Relaxed structures from a DFT study of Hf(NMe2)4 adsorbed on GaAs(100)-(2×2), ending in As-S pairs

They can include metastable forms and reference structures, such as a clean host or a free molecule. Learned potentials proposed many of the starting structures, and made any amorphous part.

A slab (As36C8Ga32H28HfN4S4), relaxed in r2SCAN+rVV10 with the first 36 atoms held:
113
Lattice="11.2952 0 0 0 11.2952 0 0 0 37" pbc="T T F"
H 3.928 4 5
H 10.191 4.471 5
H 9.575 9.648 5
H 4.544 10.119 5
As 6.583 0.917 6.046
As 1.889 1.906 6.046
As 0.935 6.565 6.046
As 7.536 7.554 6.046
As 3.643 3.648 6.442
As 10.476 4.823 6.442
As 9.291 9.296 6.442
As 4.828 10.471 6.442
Ga 2.82 0.202 7.57
Ga 5.652 2.622 7.57
Ga 0.201 2.829 7.589
Ga 2.623 5.642 7.589
Ga 8.467 5.849 7.57
Ga 0.004 8.27 7.57
Ga 5.848 8.477 7.589
Ga 8.271 11.29 7.589
As 9.883 1.412 8.9
As 7.059 4.236 8.859
As 4.236 7.059 8.9
As 1.412 9.883 8.859
As 4.236 1.412 9.121
As 9.883 7.059 9.121
As 1.412 4.236 9.159
As 7.059 9.883 9.159
Ga 0 0 10.432
Ga 5.648 0 10.432
Ga 2.824 2.824 10.432
Ga 8.471 2.824 10.432
Ga 0 5.648 10.432
Ga 5.648 5.648 10.432
Ga 2.824 8.471 10.432
Ga 8.471 8.471 10.432
As 1.451 1.378 11.849
As 7.01 1.47 11.832
As 9.848 4.284 11.839
As 1.373 7.109 11.844
As 9.95 9.824 11.841
As 4.178 9.912 11.841
As 4.293 4.187 11.858
As 7.082 7.015 11.85
Ga 8.49 0.007 13.062
Ga 0.029 2.873 13.137
Ga 2.837 5.66 13.116
Ga 5.57 8.418 13.142
Ga 5.668 2.828 13.428
Ga 8.462 5.628 13.372
Ga 0.025 8.481 13.415
Ga 2.817 11.281 13.379
As 9.88 1.434 14.396
As 7.031 9.893 14.358
As 1.47 4.262 14.508
As 4.204 7.003 14.551
As 4.224 1.375 14.862
As 7.099 4.248 14.889
As 9.862 7.06 14.86
As 1.416 9.909 14.91
Ga 11.184 0.266 16.025
Ga 8.567 2.602 16.033
Ga 8.212 8.588 15.979
Ga 5.864 11.189 16.021
Ga 2.764 2.972 16.133
Ga 0.157 5.55 16.089
Ga 2.92 8.311 16.138
Ga 5.508 5.706 16.154
S 10.439 3.672 17.232
S 9.289 10.468 17.17
S 4.821 9.318 17.264
S 4.122 4.343 17.367
As 7.649 0.81 17.533
As 0.831 2.034 17.535
As 6.485 7.645 17.52
As 1.762 6.668 17.703
H 10.048 7.797 17.826
H 0.647 9.586 17.79
C 10.447 7.489 18.797
C 0.859 9.223 18.799
H 10.278 6.414 18.907
N 0.582 7.787 18.905
H 1.911 9.416 19.026
H 0.226 9.784 19.491
H 9.896 8.019 19.58
H 4.167 6.032 19.714
H 5.116 7.498 19.94
H 0.083 3.296 20.025
H 2.523 2.975 20.202
C 4.488 6.767 20.463
H 10.653 4.781 20.648
Hf 1.551 6.661 20.635
C 0.147 4.04 20.826
N 1.456 4.667 20.873
C 2.514 3.69 21.035
H 3.49 4.176 21.069
N 3.349 7.414 21.095
H 5.117 6.247 21.2
H 4.321 9.234 21.523
H 0.823 9.37 21.546
H 11.206 3.538 21.776
H 2.384 3.121 21.966
C 3.762 8.437 22.03
H 10.412 9.15 21.965
N 0.303 7.389 22.053
C 0.141 8.822 22.201
H 2.899 8.882 22.526
H 9.705 6.865 22.843
H 4.417 8.02 22.808
H 10.946 5.599 22.936
C 10.776 6.673 23.007
H 0.356 9.142 23.23
H 11.008 6.982 24.035

A slab (As36C8Ga32H28HfN4S4), relaxed in r2SCAN+rVV10 with the first 36 atoms held:
113
Lattice="11.2952 0 0 0 11.2952 0 0 0 37" pbc="T T F"
H 3.928 4 5
H 10.191 4.471 5
H 9.575 9.648 5
H 4.544 10.119 5
As 6.583 0.917 6.046
As 1.889 1.906 6.046
As 0.935 6.565 6.046
As 7.536 7.554 6.046
As 3.643 3.648 6.442
As 10.476 4.823 6.442
As 9.291 9.296 6.442
As 4.828 10.471 6.442
Ga 2.82 0.202 7.57
Ga 5.652 2.622 7.57
Ga 0.201 2.829 7.589
Ga 2.623 5.642 7.589
Ga 8.467 5.849 7.57
Ga 0.004 8.27 7.57
Ga 5.848 8.477 7.589
Ga 8.271 11.29 7.589
As 9.883 1.412 8.9
As 7.059 4.236 8.859
As 4.236 7.059 8.9
As 1.412 9.883 8.859
As 4.236 1.412 9.121
As 9.883 7.059 9.121
As 1.412 4.236 9.159
As 7.059 9.883 9.159
Ga 0 0 10.432
Ga 5.648 0 10.432
Ga 2.824 2.824 10.432
Ga 8.471 2.824 10.432
Ga 0 5.648 10.432
Ga 5.648 5.648 10.432
Ga 2.824 8.471 10.432
Ga 8.471 8.471 10.432
As 1.451 1.378 11.849
As 7.01 1.47 11.832
As 9.847 4.284 11.839
As 7.082 7.015 11.85
As 1.372 7.109 11.845
As 9.95 9.824 11.841
As 4.178 9.912 11.841
As 4.292 4.187 11.858
Ga 8.489 0.007 13.063
Ga 0.028 2.872 13.136
Ga 2.837 5.659 13.116
Ga 5.57 8.418 13.142
Ga 5.667 2.828 13.428
Ga 8.461 5.628 13.372
Ga 0.024 8.481 13.416
Ga 2.816 11.279 13.379
As 9.88 1.433 14.396
As 7.03 9.893 14.359
As 1.469 4.262 14.507
As 4.203 7.002 14.551
As 4.222 1.373 14.861
As 7.098 4.249 14.888
As 9.861 7.061 14.86
As 1.415 9.909 14.911
Ga 11.183 0.267 16.028
Ga 8.565 2.602 16.031
Ga 8.211 8.589 15.98
Ga 5.862 11.188 16.022
Ga 2.761 2.969 16.131
Ga 0.156 5.551 16.087
Ga 2.919 8.31 16.137
Ga 5.507 5.706 16.154
S 10.435 3.674 17.229
S 9.288 10.469 17.171
S 4.819 9.317 17.265
S 4.125 4.335 17.362
As 7.647 0.811 17.533
As 0.827 2.037 17.538
As 6.482 7.646 17.521
As 1.764 6.663 17.702
H 10.053 7.812 17.827
H 0.655 9.588 17.797
C 10.45 7.493 18.795
C 0.868 9.219 18.805
H 10.277 6.418 18.895
N 0.587 7.784 18.905
H 1.921 9.408 19.03
H 0.238 9.778 19.501
H 9.901 8.018 19.583
H 4.103 5.878 19.73
H 5.128 7.298 19.907
H 11.235 3.343 20.039
H 2.367 2.922 20.235
C 4.468 6.615 20.456
Hf 1.541 6.651 20.636
H 10.569 4.859 20.657
C 0.033 4.088 20.838
N 1.366 4.663 20.883
C 2.382 3.645 21.061
H 3.377 4.091 21.1
N 3.37 7.338 21.077
H 5.075 6.084 21.203
H 4.435 9.118 21.445
H 0.941 9.391 21.549
H 11.073 3.599 21.79
H 2.221 3.09 21.997
C 3.843 8.363 21.981
H 10.525 9.25 21.981
N 0.332 7.435 22.057
C 0.239 8.875 22.209
H 3.008 8.864 22.472
H 4.485 7.936 22.763
H 10.891 5.677 22.937
H 9.713 7.002 22.853
C 10.774 6.758 23.012
H 0.478 9.182 23.238
H 11.025 7.052 24.04

A slab (As36C8Ga32H28HfN4S4), relaxed in r2SCAN+rVV10 with the first 36 atoms held:
113
Lattice="11.2952 0 0 0 11.2952 0 0 0 37" pbc="T T F"
H 3.928 4 5
H 10.191 4.471 5
H 9.575 9.648 5
H 4.544 10.119 5
As 6.583 0.917 6.046
As 1.889 1.906 6.046
As 0.935 6.565 6.046
As 7.536 7.554 6.046
As 3.643 3.648 6.442
As 10.476 4.823 6.442
As 9.291 9.296 6.442
As 4.828 10.471 6.442
Ga 2.82 0.202 7.57
Ga 5.652 2.622 7.57
Ga 0.201 2.829 7.589
Ga 2.623 5.642 7.589
Ga 8.467 5.849 7.57
Ga 0.004 8.27 7.57
Ga 5.848 8.477 7.589
Ga 8.271 11.29 7.589
As 9.883 1.412 8.9
As 7.059 4.236 8.859
As 4.236 7.059 8.9
As 1.412 9.883 8.859
As 4.236 1.412 9.121
As 9.883 7.059 9.121
As 1.412 4.236 9.159
As 7.059 9.883 9.159
Ga 0 0 10.432
Ga 5.648 0 10.432
Ga 2.824 2.824 10.432
Ga 8.471 2.824 10.432
Ga 0 5.648 10.432
Ga 5.648 5.648 10.432
Ga 2.824 8.471 10.432
Ga 8.471 8.471 10.432
As 1.448 1.382 11.848
As 7.009 1.47 11.832
As 9.847 4.286 11.841
As 1.371 7.107 11.845
As 9.95 9.824 11.841
As 4.179 9.912 11.84
As 4.292 4.188 11.858
As 7.086 7.013 11.85
Ga 8.488 0.005 13.062
Ga 0.026 2.875 13.14
Ga 2.834 5.657 13.117
Ga 5.575 8.419 13.137
Ga 5.669 2.832 13.427
Ga 8.464 5.629 13.381
Ga 0.019 8.476 13.415
Ga 2.816 11.283 13.372
As 9.871 1.439 14.395
As 7.04 9.883 14.361
As 1.469 4.261 14.516
As 4.207 7.002 14.54
As 4.222 1.378 14.854
As 7.097 4.252 14.896
As 9.862 7.06 14.878
As 1.41 9.911 14.896
Ga 11.175 0.26 16.012
Ga 8.569 2.607 16.044
Ga 8.205 8.585 16.005
Ga 5.868 11.199 16.002
Ga 2.762 2.963 16.138
Ga 0.161 5.544 16.105
Ga 2.922 8.323 16.108
Ga 5.502 5.712 16.157
S 4.809 9.339 17.228
S 9.282 10.468 17.175
S 10.451 3.663 17.259
S 4.111 4.353 17.366
As 7.641 0.81 17.532
As 0.825 2.002 17.532
As 6.452 7.655 17.538
As 1.792 6.699 17.696
H 10.11 7.76 17.845
H 0.568 9.633 17.787
C 10.52 7.506 18.827
C 0.893 9.273 18.767
N 0.651 7.834 18.904
H 1.957 9.486 18.889
H 10.371 6.438 19.003
H 2.379 3.389 19.539
H 0.33 9.827 19.525
H 9.964 8.068 19.581
H 0.886 4.249 19.923
H 4.463 7.151 19.915
H 4.836 8.861 20.098
C 1.838 3.895 20.347
H 4.494 4.088 20.599
Hf 1.851 6.827 20.603
C 4.485 7.977 20.641
N 2.61 4.989 20.895
H 1.587 3.145 21.112
N 3.171 8.191 21.228
C 3.891 4.544 21.397
H 5.234 7.717 21.403
H 11.278 8.895 21.541
H 3.412 10.235 21.68
H 4.452 5.38 21.818
N 0.314 6.845 21.915
H 9.82 7.984 21.963
H 3.764 3.793 22.189
C 10.897 8.082 22.167
C 3.15 9.286 22.168
H 10.046 5.57 22.545
H 0.377 4.857 22.57
H 2.159 9.391 22.612
C 11.108 5.771 22.748
H 3.87 9.127 22.982
H 11.003 8.401 23.214
H 11.194 6.022 23.815

A slab (As36C8Ga32H28HfN4S4), relaxed in r2SCAN+rVV10 with the first 36 atoms held:
113
Lattice="11.2952 0 0 0 11.2952 0 0 0 37" pbc="T T F"
H 3.928 4 5
H 10.191 4.471 5
H 9.575 9.648 5
H 4.544 10.119 5
As 6.583 0.917 6.046
As 1.889 1.906 6.046
As 0.935 6.565 6.046
As 7.536 7.554 6.046
As 3.643 3.648 6.442
As 10.476 4.823 6.442
As 9.291 9.296 6.442
As 4.828 10.471 6.442
Ga 2.82 0.202 7.57
Ga 5.652 2.622 7.57
Ga 0.201 2.829 7.589
Ga 2.623 5.642 7.589
Ga 8.467 5.849 7.57
Ga 0.004 8.27 7.57
Ga 5.848 8.477 7.589
Ga 8.271 11.29 7.589
As 9.883 1.412 8.9
As 7.059 4.236 8.859
As 4.236 7.059 8.9
As 1.412 9.883 8.859
As 4.236 1.412 9.121
As 9.883 7.059 9.121
As 1.412 4.236 9.159
As 7.059 9.883 9.159
Ga 0 0 10.432
Ga 5.648 0 10.432
Ga 2.824 2.824 10.432
Ga 8.471 2.824 10.432
Ga 0 5.648 10.432
Ga 5.648 5.648 10.432
Ga 2.824 8.471 10.432
Ga 8.471 8.471 10.432
As 1.45 1.38 11.85
As 7.01 1.47 11.831
As 9.846 4.285 11.84
As 1.372 7.107 11.844
As 9.951 9.823 11.841
As 4.178 9.912 11.84
As 4.292 4.188 11.859
As 7.084 7.013 11.851
Ga 8.489 0.006 13.06
Ga 0.027 2.876 13.138
Ga 2.834 5.657 13.118
Ga 5.571 8.418 13.14
Ga 5.671 2.829 13.426
Ga 8.461 5.627 13.378
Ga 0.022 8.473 13.415
Ga 2.816 11.279 13.376
As 9.873 1.438 14.392
As 7.035 9.888 14.357
As 1.466 4.265 14.514
As 4.205 7.001 14.546
As 4.227 1.374 14.855
As 7.098 4.246 14.897
As 9.863 7.054 14.869
As 1.416 9.901 14.903
Ga 11.182 0.258 16.004
Ga 8.577 2.605 16.045
Ga 8.211 8.585 15.986
Ga 5.87 11.194 16.011
Ga 2.765 2.963 16.125
Ga 0.164 5.549 16.112
Ga 2.925 8.31 16.131
Ga 5.501 5.705 16.156
S 4.821 9.328 17.244
S 9.289 10.469 17.165
S 10.458 3.656 17.257
S 4.093 4.359 17.366
As 7.65 0.808 17.531
As 0.843 1.998 17.518
As 6.471 7.645 17.524
As 1.778 6.69 17.721
H 10.147 7.82 17.737
H 0.638 9.69 17.843
C 10.48 7.583 18.751
C 0.921 9.285 18.818
H 10.28 6.527 18.949
N 0.618 7.854 18.905
H 1.993 9.451 18.958
H 9.899 8.2 19.441
H 0.373 9.832 19.59
H 2.045 4.174 19.854
H 5.038 7.743 19.879
H 0.487 3.364 19.965
H 5.125 5.301 20.343
C 1.224 3.93 20.543
H 3.653 8.675 20.461
Hf 1.63 6.806 20.663
C 4.336 7.851 20.714
N 3.605 6.624 20.968
N 0.633 5.132 21.109
C 4.485 5.503 21.212
H 1.629 3.269 21.323
H 9.995 4.341 21.375
H 3.909 4.601 21.422
H 10.337 7.938 21.518
H 4.906 8.174 21.597
C 10.79 4.835 21.95
H 10.788 9.595 21.948
N 1.07 8.175 22.046
H 5.137 5.695 22.075
C 10.967 8.535 22.183
H 10.384 5.748 22.387
H 11.067 4.163 22.773
H 1.845 9.989 22.812
H 2.932 8.59 22.915
C 1.892 8.905 22.989
H 10.609 8.362 23.208
H 1.559 8.728 24.021

A slab (As36C8Ga32H28HfN4S4), relaxed in r2SCAN+rVV10 with the first 36 atoms held:
113
Lattice="11.2952 0 0 0 11.2952 0 0 0 37" pbc="T T F"
H 3.928 4 5
H 10.191 4.471 5
H 9.575 9.648 5
H 4.544 10.119 5
As 6.583 0.917 6.046
As 1.889 1.906 6.046
As 0.935 6.565 6.046
As 7.536 7.554 6.046
As 3.643 3.648 6.442
As 10.476 4.823 6.442
As 9.291 9.296 6.442
As 4.828 10.471 6.442
Ga 2.82 0.202 7.57
Ga 5.652 2.622 7.57
Ga 0.201 2.829 7.589
Ga 2.623 5.642 7.589
Ga 8.467 5.849 7.57
Ga 0.004 8.27 7.57
Ga 5.848 8.477 7.589
Ga 8.271 11.29 7.589
As 9.883 1.412 8.9
As 7.059 4.236 8.859
As 4.236 7.059 8.9
As 1.412 9.883 8.859
As 4.236 1.412 9.121
As 9.883 7.059 9.121
As 1.412 4.236 9.159
As 7.059 9.883 9.159
Ga 0 0 10.432
Ga 5.648 0 10.432
Ga 2.824 2.824 10.432
Ga 8.471 2.824 10.432
Ga 0 5.648 10.432
Ga 5.648 5.648 10.432
Ga 2.824 8.471 10.432
Ga 8.471 8.471 10.432
As 1.456 1.359 11.843
As 7.016 1.463 11.844
As 4.299 4.181 11.84
As 9.82 4.292 11.844
As 7.105 7.007 11.844
As 1.366 7.114 11.848
As 9.947 9.827 11.844
As 4.171 9.938 11.844
Ga 8.494 0.001 13.09
Ga 11.275 2.822 13.088
Ga 2.847 5.648 13.087
Ga 5.626 8.468 13.088
Ga 5.662 2.837 13.417
Ga 8.454 5.635 13.423
Ga 0.012 8.486 13.429
Ga 2.81 11.285 13.423
As 9.882 1.415 14.431
As 1.419 4.231 14.398
As 4.239 7.053 14.432
As 7.057 9.884 14.397
As 4.235 1.418 14.899
As 7.053 4.237 14.935
As 9.876 7.062 14.908
As 1.409 9.891 14.944
Ga 0.229 5.536 16.04
Ga 11.183 0.242 16.086
Ga 8.582 2.599 16.079
Ga 2.586 2.926 16.065
Ga 5.546 5.887 16.09
Ga 2.934 8.243 16.066
Ga 8.23 8.585 16.061
Ga 5.873 11.184 16.052
S 10.421 3.71 17.224
S 4.77 9.355 17.223
S 9.337 10.422 17.224
S 3.677 4.788 17.261
As 7.686 0.772 17.58
As 0.782 2.063 17.593
As 2.012 6.446 17.568
As 6.42 7.705 17.593
H 4.812 2.135 18.127
H 3.38 1.088 18.176
H 6.394 3.696 18.157
H 7.414 5.146 18.223
C 4.195 1.522 18.797
C 6.978 4.328 18.838
H 4.807 0.664 19.123
H 7.836 3.734 19.192
N 3.69 2.289 19.896
N 6.171 4.828 19.911
H 1.993 1.078 20.248
H 0.785 5.848 20.263
H 7.345 6.548 20.279
H 2.53 7.651 20.279
Hf 4.282 4.189 20.445
H 1.263 4.214 20.741
N 2.841 5.6 20.695
H 4.181 7.218 20.738
C 2.885 1.46 20.771
C 6.959 5.658 20.801
C 1.451 5.276 20.928
C 3.127 6.997 20.934
H 3.449 0.589 21.135
H 7.825 5.112 21.205
H 2.548 2.028 21.641
H 6.357 6 21.646
H 6.044 2.443 21.866
H 1.149 5.499 21.963
H 2.905 7.287 21.973
N 4.594 3.866 22.422
C 5.6 2.88 22.767
H 3.245 5.189 23.316
H 5.176 2.055 23.359
H 6.418 3.322 23.357
C 3.997 4.451 23.597
H 3.51 3.69 24.228
H 4.748 4.951 24.229
